DFT results

When substitutional silicon on the nitrogen site in AlN (charge state +2, total spin 3/2, approximate point group C3v) is calculated with r2SCAN on HSE06 geometries (remark: such values missed their lab check; not corrected for spin contamination; values under 150 MHz may be the supercell's), the spin-spin contribution to the zero-field splitting D is -65 MHz and the absolute value of the rhombic ZFS parameter E (spin-spin part) is 0.00 MHz.

When substitutional magnesium on the silicon site in 4H-SiC (4H, q = 0, S = 1, Si(k) site, approx. Cs point group) is calculated with PBEsol on HSE06 geometries (remark: such values missed their lab check; not corrected for spin contamination; values under 150 MHz may be the supercell's), the spin-spin contribution to the zero-field splitting D is 1280 MHz and the absolute value of the rhombic ZFS parameter E (spin-spin part) is 78 MHz.

We ran DD-PBE0 on HSE06 geometries on the vacancy–oxygen complex (V<sub>C</sub>–O<sub>C</sub>) in diamond (C) (charge q = -2, electron spin 1, symmetry ≈ Cs) (remark: such values missed their lab check; not corrected for spin contamination) and found that its spin-spin contribution to the zero-field splitting D is 3234 MHz and its absolute value of the rhombic ZFS parameter E (spin-spin part) is 188 MHz.

We ran HSE06 on substitutional zinc on the aluminum site in α-Al<sub>2</sub>O<sub>3</sub> (space group No. 167) (Q = +1, S = 1, ~C3) (remark: such values missed their lab check; not corrected for spin contamination) and found that its spin-spin contribution to the zero-field splitting D is -279 MHz and its absolute value of the rhombic ZFS parameter E (spin-spin part) is 0.00 MHz.

We ran DD-PBE0 on HSE06 geometries on Au on Si's site next to interstitial C in diamond cubic Si (space group Fd-3m) (charge 0, spin 3/2, about Cs symmetry) (remark: such values missed their lab check; a state with opposed spins is lower; the ground state is unsure; not corrected for spin contamination; values under 150 MHz may be the supercell's; D's sign means little) and found that its spin-spin contribution to the zero-field splitting D is -243 MHz and its absolute value of the rhombic ZFS parameter E (spin-spin part) is 78 MHz.

When the nitrogen–aluminum complex (N<sub>O</sub>–Al<sub>Si</sub>) in α-quartz SiO<sub>2</sub> (space group No. 154) (Q = 0, S = 1, ~C1) is calculated with DD-PBE0 on HSE06 geometries (remark: such values missed their lab check; not corrected for spin contamination; values under 150 MHz may be the supercell's), the spin-spin contribution to the zero-field splitting D is 52677 MHz and the absolute value of the rhombic ZFS parameter E (spin-spin part) is 67 MHz.

We ran r2SCAN on HSE06 geometries on interstitial N in BN (space group F-43m) (charge +1, spin 1, about D2d symmetry) (remark: such values missed their lab check; not corrected for spin contamination) and found that its spin-spin contribution to the zero-field splitting D is 8450 MHz and its absolute value of the rhombic ZFS parameter E (spin-spin part) is 0.00 MHz.

We ran HSE06 on a missing indium atom in InP (charge -1, spin 1, about C2v symmetry) (remark: such values missed their lab check; a lower, rearranged state exists; the ground state is unsure; not corrected for spin contamination; values under 150 MHz may be the supercell's) and found that its spin-spin contribution to the zero-field splitting D is -1010 MHz and its absolute value of the rhombic ZFS parameter E (spin-spin part) is 120 MHz.

We ran DD-PBE0 on HSE06 geometries on the vacancy–magnesium complex (V<sub>In</sub>–Mg<sub>In</sub>) in bixbyite In<sub>2</sub>O<sub>3</sub> (space group No. 206) (charge 0, spin 1, on the In site with 6 O at a mean 2.18 Å and the In site with 6 O at a mean 2.19 Å, about C1 symmetry) (remark: such values missed their lab check; not corrected for spin contamination) and found that its spin-spin contribution to the zero-field splitting D is 55336 MHz and its absolute value of the rhombic ZFS parameter E (spin-spin part) is 375 MHz.

When substitutional nitrogen on the oxygen site in α-quartz GeO<sub>2</sub> (space group No. 152) (Q = +1, S = 1, ~C1) is calculated with PBEsol on HSE06 geometries (remark: such values missed their lab check; a lower, rearranged state exists; not corrected for spin contamination), the spin-spin contribution to the zero-field splitting D is 42151 MHz and the absolute value of the rhombic ZFS parameter E (spin-spin part) is 261 MHz.

We ran PBEsol on HSE06 geometries on a vacancy of Ga in zinc-blende GaP (space group F-43m) (charge 0, spin 3/2, about Td symmetry) (remark: such values missed their lab check; not corrected for spin contamination; values under 150 MHz may be the supercell's) and found that its spin-spin contribution to the zero-field splitting D is 0.00 MHz and its absolute value of the rhombic ZFS parameter E (spin-spin part) is 0.00 MHz.

We ran r2SCAN on HSE06 geometries on a missing titanium atom in anatase TiO<sub>2</sub> (space group No. 141) (Q = 0, S = 1, ~C1) (remark: such values missed their lab check; the state is in doubt; not corrected for spin contamination; values under 150 MHz may be the supercell's) and found that its spin-spin contribution to the zero-field splitting D is 56181 MHz and its absolute value of the rhombic ZFS parameter E (spin-spin part) is 116 MHz.

When substitutional nitrogen on the oxygen site in rutile SnO<sub>2</sub> (space group No. 136) (charge q = +1, electron spin 1, symmetry ≈ Cs) is calculated with r2SCAN on HSE06 geometries (remark: such values missed their lab check; this charge is never the stable one; not corrected for spin contamination), the spin-spin contribution to the zero-field splitting D is 39159 MHz and the absolute value of the rhombic ZFS parameter E (spin-spin part) is 968 MHz.

We ran DD-PBE0 on HSE06 geometries on the carbon–boron complex (C<sub>Si</sub>–B<sub>Si</sub>) in beta-Si<sub>3</sub>N<sub>4</sub> (space group No. 176) (charge q = +1, electron spin 1, symmetry ≈ Cs) (remark: such values missed their lab check; not corrected for spin contamination) and found that its spin-spin contribution to the zero-field splitting D is 41563 MHz and its absolute value of the rhombic ZFS parameter E (spin-spin part) is 189 MHz.

We ran r2SCAN on HSE06 geometries on substitutional carbon on the oxygen site in MgO (defect charge 0, electronic spin 1, close to trigonal D<sub>3d</sub> symmetry) (remark: such values missed their lab check; not corrected for spin contamination) and found that its spin-spin contribution to the zero-field splitting D is 21530 MHz and its absolute value of the rhombic ZFS parameter E (spin-spin part) is 0.00 MHz.

When N on O's site in InGaZnO4 (space group P2/m) (Ga and Zn ordered in rows, charge +1, spin 1, on the O site with 2 Ga and 2 Zn at a mean 1.99 Å, about Cs symmetry) is calculated with r2SCAN on HSE06 geometries (remark: such values missed their lab check; this charge is never the stable one; not corrected for spin contamination), the spin-spin contribution to the zero-field splitting D is 30931 MHz and the absolute value of the rhombic ZFS parameter E (spin-spin part) is 1557 MHz.

When the nitrogen–boron complex (N<sub>i</sub>–B<sub>Ga</sub>) in GaN (charge q = +1, electron spin 1, symmetry ≈ Cs) is calculated with HSE06 (remark: such values missed their lab check; not corrected for spin contamination), the spin-spin contribution to the zero-field splitting D is 16382 MHz and the absolute value of the rhombic ZFS parameter E (spin-spin part) is 265 MHz.